First-principles data

We ran DFT-r2SCAN on V_O near the a-Al2O3/a-SiO2 interface (1.2 Å into the amorphous Al2O3 from interface 1) (remark: one site in one model; a nearby site is lower; a lower state of another sort isn't counted; includes a wider rearrangement of the stack; a lower structure may be missing; the same calculation in HSE06 missed its lab check) and found that its (+2/0) charge transition level above the a-Al2O3 VBM is 2.81 eV.